DFT results

Q: What does PBEsol give for La3UAs4 in Pm-3m?
A: The energy of mixing ΔE<sub>mix</sub> (reference states: UAs and LaAs, both in space group Fm-3m) is 55.67 meV per atom, the Poisson's ratio (Hill) is 0.256, the isotropic aggregate V<sub>P</sub> is 4.272 km/s, the speed of sound (shear waves, polycrystal) is 2.448 km/s and the Debye temperature from elastic wave velocities is 269.6 K.